DFT results

the 1e⁻/1H⁺ reduction of [VOCl2(H2O)3]⁺(aq) to [VCl2(OH)(H2O)3]⁺(aq) was studied in ωB97M-V/SMD//B3LYP-D4 with 12 explicit outer waters (remark: the method's mean absolute error on like measurements is 0.19 V), where its standard reduction potential vs. SHE equals 1.27 V.